DFT results

compound	space group	method	result
Mo3WSe2S6	P-6m2, No. 187	r2SCAN+rVV10	shear elastic modulus 39.3 GPa; Young's modulus of elasticity 95.8 GPa; Poisson coefficient 0.22; density ρ 6.09 g/cm3; bulk modulus of elasticity 40.2 GPa; Ranganathan–Ostoja-Starzewski anisotropy index 5.3
GaFeMnCr	I-4m2, No. 119	r²SCAN	ωp 3.35 eV; rms Fermi velocity ⟨v_F²⟩^(1/2) 2.71 ×10⁵ m/s; ρ0 × λ 13.2 ×10⁻¹⁶ Ω m²; minimum plasma energy ħω_p 3.07 eV; ħω_p (max) 3.49 eV; ρλ product along the best axis 11.8 ×10⁻¹⁶ Ω m²
Ir2Si	Pnma	r²SCAN	theoretical Eg^SOC 0.00 eV
Ga8ZnAg5	I-4, No. 82	r²SCAN	DOS at the Fermi level 0.35 per eV per atom
C16H10N4	C2	r2SCAN+rVV10	mn* at 19° to the bc-plane normal 4.0 m_0; electron m* (∥ b) 5.9 m_0; electron effective mass me* at 19° from c 15 m_0
Ir4Y5Ge10	P4/mbm, No. 127	r²SCAN	single-crystal elastic constant C11 230 GPa; single-crystal elastic constant C12 72.3 GPa; single-crystal elastic constant C13 80.5 GPa; single-crystal elastic constant C33 211 GPa; single-crystal elastic constant C44 45.0 GPa; single-crystal elastic constant C66 71.0 GPa
SrRuN3	P2/m	r²SCAN	single-crystal elastic constant C11 211 GPa; single-crystal elastic constant C12 42.5 GPa; single-crystal elastic constant C13 79.1 GPa; single-crystal elastic constant C22 75.3 GPa; single-crystal elastic constant C23 35.4 GPa; single-crystal elastic constant C33 302 GPa
LaCoGa	C2/m	r²SCAN	logarithmic derivative of the magnetic moment with respect to volume 3.88; bulk modulus of elasticity 55.2 GPa
Zn3Rh3O8	R-3m	r²SCAN	logarithmic derivative of the magnetic moment with respect to volume 0.36; bulk modulus of elasticity 189 GPa
BaCa4Te5	C2/m	r2SCAN+rVV10	distance to the convex hull 26 meV atom⁻¹; energy of cohesion 4.30 eV atom⁻¹; density ρ 4.55 g/cm3; SOC-corrected formation energy -1.930 eV atom⁻¹
ScAs3O9	Cc, No. 9	r2SCAN shifted to the HSE06 gap	absorption threshold for vertical transitions at α = 1 μm⁻¹ 5.82 eV; theoretical blueshift of the absorption onset from the bandgap 0.42 eV; absorption threshold for vertical transitions at α = 10 μm⁻¹ 6.26 eV; direct absorption coefficient at 589 nm 0.00 per μm; ideal solar cell efficiency η (thickness L = 0.5 μm, direct absorption) 0.0 %
W5Mo4	C2/m	r²SCAN	electron occupation of the 5d subshell per tungsten atom 4.9; centre of gravity of the occupied W 5d states with respect to the Fermi energy -3.17 eV; electron occupation of the 4d subshell per molybdenum atom 5.2; centre of gravity of the occupied Mo 4d states with respect to the Fermi energy -3.10 eV